Simulation summary

When LuPt2Cd (space group I4/mmm) is calculated with DFT-r2SCAN, the ρ is 15.60 g/cm3, the energy above the lowest-energy combination of other phases is 16 meV atom⁻¹, the crystal binding energy relative to isolated atoms is 5.12 eV atom⁻¹ and the electronic DOS g(EF) is 0.30 per eV per atom.
When rhombohedral SnSb3 (space group R-3m, No. 166) is calculated with DFT-r2SCAN, the ρ is 6.51 g/cm3, the energy above the lowest-energy combination of other phases is 9 meV atom⁻¹, the crystal binding energy relative to isolated atoms is 2.72 eV atom⁻¹ and the electronic DOS g(EF) is 0.27 per eV per atom.
When hexagonal ScNb3S6 (space group P6322, No. 182) is calculated with DFT-r2SCAN, the ρ is 4.52 g/cm3 and the crystal binding energy relative to isolated atoms is 5.71 eV atom⁻¹.
When tetragonal CaFe2P2 (space group I4/mmm, No. 139) is calculated with DFT-r2SCAN, the ρ is 4.43 g/cm3, the energy above the lowest-energy combination of other phases is -48 meV atom⁻¹, the crystal binding energy relative to isolated atoms is 4.39 eV atom⁻¹ and the electronic DOS g(EF) is 0.11 per eV per atom.
We ran r2SCAN+rVV10 on monoclinic CsCd2Se3 (space group C2, No. 5) and found that its ρ is 5.01 g/cm3 and its crystal binding energy relative to isolated atoms is 2.79 eV atom⁻¹.
We ran DFT-r2SCAN on monoclinic Cu3O4 (space group P21/c, No. 14) and found that its ρ is 5.96 g/cm3, its crystal binding energy relative to isolated atoms is 3.96 eV atom⁻¹ and its electronic DOS g(EF) is 0.35 per eV per atom.
We ran DFT-r2SCAN on rhombohedral Fe3ZrF13 (space group R-3m, No. 166) and found that its ρ is 3.25 g/cm3, its energy above the lowest-energy combination of other phases is 59 meV atom⁻¹ and its crystal binding energy relative to isolated atoms is 4.81 eV atom⁻¹.
We ran DFT-PBE on rhombohedral RbSmTe2 (space group R-3m, No. 166) and found that its ρ is 5.19 g/cm3 and its energy above the lowest-energy combination of other phases is -127 meV atom⁻¹.
We ran DFT-PBE on ThIrAs (space group F-43m) and found that its ρ is 11.65 g/cm3, its crystal binding energy relative to isolated atoms is 6.39 eV atom⁻¹ and its electronic DOS g(EF) is 0.05 per eV per atom.
We ran DFT-r2SCAN on rhombohedral PbMn3O6 (space group R3, No. 146) and found that its ρ is 6.84 g/cm3, its energy above the lowest-energy combination of other phases is 102 meV atom⁻¹ and its crystal binding energy relative to isolated atoms is 4.77 eV atom⁻¹.
When orthorhombic NbWNi2B2 (space group Pmn21, No. 31) is calculated with DFT-PBE, the ρ is 10.72 g/cm3, the energy above the lowest-energy combination of other phases is 7 meV atom⁻¹, the crystal binding energy relative to isolated atoms is 6.72 eV atom⁻¹ and the electronic DOS g(EF) is 0.53 per eV per atom.
We ran DFT-r2SCAN on LiCaN (space group Pnma) and found that its ρ is 2.39 g/cm3, its energy above the lowest-energy combination of other phases is -37 meV atom⁻¹ and its crystal binding energy relative to isolated atoms is 3.59 eV atom⁻¹.
When hexagonal RbVI3 (space group P63/mmc, No. 194) is calculated with DFT-r2SCAN, the ρ is 4.44 g/cm3, the energy above the lowest-energy combination of other phases is 4 meV atom⁻¹ and the crystal binding energy relative to isolated atoms is 3.05 eV atom⁻¹.
When tetragonal ThNi5Be4Si4 (space group I4/mcm, No. 140) is calculated with DFT-r2SCAN, the ρ is 6.76 g/cm3, the crystal binding energy relative to isolated atoms is 5.05 eV atom⁻¹ and the electronic DOS g(EF) is 0.193 per eV per atom.
We ran DFT-r2SCAN on tetragonal Cu2BeO3 (space group P-4m2, No. 115) and found that its ρ is 5.45 g/cm3, its energy above the lowest-energy combination of other phases is 33 meV atom⁻¹ and its crystal binding energy relative to isolated atoms is 4.83 eV atom⁻¹.
When tetragonal Cs2LiMnCl6 (space group P4/mmm, No. 123) is calculated with r2SCAN+U+rVV10, the ρ is 3.48 g/cm3 and the energy above the lowest-energy combination of other phases is 20 meV atom⁻¹.
When cubic Ti2VAl (space group Fm-3m, No. 225) is calculated with DFT-r2SCAN, the ρ is 4.51 g/cm3, the energy above the lowest-energy combination of other phases is 22 meV atom⁻¹, the crystal binding energy relative to isolated atoms is 4.67 eV atom⁻¹ and the electronic DOS g(EF) is 0.54 per eV per atom.
We ran DFT-PBE on tetragonal La3Nb2N6 (space group I4/mmm, No. 139) and found that its ρ is 6.77 g/cm3, its crystal binding energy relative to isolated atoms is 6.63 eV atom⁻¹ and its electronic DOS g(EF) is 0.20 per eV per atom.
We ran DFT-r2SCAN on cubic AgO (space group Pm-3n, No. 223) and found that its ρ is 7.91 g/cm3, its energy above the lowest-energy combination of other phases is 37 meV atom⁻¹, its crystal binding energy relative to isolated atoms is 2.97 eV atom⁻¹ and its electronic DOS g(EF) is 0.66 per eV per atom. As measured, AgO (P21/c) has a density of 7.5 g/cm³ (298 K).
When tetragonal Cu2CoMnS4 (space group I-4, No. 82) is calculated with DFT-r2SCAN, the ρ is 4.27 g/cm3, the energy above the lowest-energy combination of other phases is 47 meV atom⁻¹, the crystal binding energy relative to isolated atoms is 3.99 eV atom⁻¹ and the electronic DOS g(EF) is 0.44 per eV per atom.
We ran DFT-r2SCAN on tetragonal La4ZrSnSb4 (space group I4/m, No. 87) and found that its ρ is 6.32 g/cm3, its energy above the lowest-energy combination of other phases is 135 meV atom⁻¹, its crystal binding energy relative to isolated atoms is 4.70 eV atom⁻¹ and its electronic DOS g(EF) is 0.18 per eV per atom.
We ran DFT-r2SCAN on tetragonal KPd2As2 (space group I4/mmm, No. 139) and found that its ρ is 5.93 g/cm3, its crystal binding energy relative to isolated atoms is 3.44 eV atom⁻¹ and its electronic DOS g(EF) is 0.49 per eV per atom.
When LiBaPdPb2 (space group P4/nmm) is calculated with DFT-r2SCAN, the ρ is 8.08 g/cm3, the energy above the lowest-energy combination of other phases is 52 meV atom⁻¹, the crystal binding energy relative to isolated atoms is 3.21 eV atom⁻¹ and the electronic DOS g(EF) is 0.57 per eV per atom.
We ran r2SCAN+rVV10 on monoclinic IrSiS (space group P21/c, No. 14) and found that its ρ is 8.83 g/cm3, its energy above the lowest-energy combination of other phases is -35 meV atom⁻¹ and its crystal binding energy relative to isolated atoms is 5.89 eV atom⁻¹.
We ran r2SCAN+D4 on triclinic Ra2P2PoS5 (space group P-1, No. 2) and found that its ρ is 5.03 g/cm3.
We ran DFT-r2SCAN on rhombohedral AgSnTe2 (space group R-3m, No. 166) and found that its ρ is 7.21 g/cm3, its energy above the lowest-energy combination of other phases is -9 meV atom⁻¹ and its electronic DOS g(EF) is 0.24 per eV per atom.
We ran DFT-r2SCAN on tetragonal LiCeBi2 (space group P4/nmm, No. 129) and found that its ρ is 8.35 g/cm3, its energy above the lowest-energy combination of other phases is -19 meV atom⁻¹, its crystal binding energy relative to isolated atoms is 3.35 eV atom⁻¹ and its electronic DOS g(EF) is 0.34 per eV per atom.
When cubic Li3NbTe4 (space group P-43m, No. 215) is calculated with DFT-r2SCAN, the ρ is 3.55 g/cm3, the energy above the lowest-energy combination of other phases is 74 meV atom⁻¹ and the crystal binding energy relative to isolated atoms is 3.34 eV atom⁻¹.
We ran r2SCAN+rVV10 on monoclinic Na3TaSe4 (space group P21, No. 4) and found that its ρ is 4.33 g/cm3 and its crystal binding energy relative to isolated atoms is 3.95 eV atom⁻¹.
We ran DFT-r2SCAN on monoclinic NaMoO2 (space group C2/c, No. 15) and found that its ρ is 5.85 g/cm3 and its crystal binding energy relative to isolated atoms is 4.96 eV atom⁻¹.
We ran DFT-PBE on tetragonal La3V2N6 (space group I4/mmm, No. 139) and found that its ρ is 6.53 g/cm3, its energy above the lowest-energy combination of other phases is -153 meV atom⁻¹, its crystal binding energy relative to isolated atoms is 6.31 eV atom⁻¹ and its electronic DOS g(EF) is 0.28 per eV per atom.
We ran r2SCAN+rVV10 on UVC2 (space group Pnma) and found that its ρ is 11.01 g/cm3, its energy above the lowest-energy combination of other phases is -47 meV atom⁻¹, its crystal binding energy relative to isolated atoms is 7.08 eV atom⁻¹ and its electronic DOS g(EF) is 0.78 per eV per atom.